{"compound": "ordered In₀.₇₅Ga₀.₂₅Se₀.₅S₀.₅", "space_group": "#160", "system": "ε_biax = +2% in the (0001) plane", "method": "PET-OMat-S+D3(BJ) (machine-learned potential)", "lowest optical phonon frequency at Γ (imaginary shown as negative) [cm⁻¹]": 21.63}
{"compound": "Al", "space_group": "#191", "method": "HSE06", "lowest optical phonon frequency at Γ (imaginary shown as negative) [cm⁻¹]": -79.22}
{"compound": "C49 TiSi₂", "system": "uniaxial [001] strain of +1.5%", "method": "PBEsol", "electronic DOS in a window of about ±0.2 eV centered on the Fermi energy [states/eV per atom]": 0.265, "strain energy per atom [meV/atom]": 2.632, "uniaxial stress σ (positive in tension) [GPa]": 3.947}
{"compound": "Ni₃FeAl₄", "space_group": "#123", "method": "r2SCAN", "V/N [Å³ per atom]": 11.7}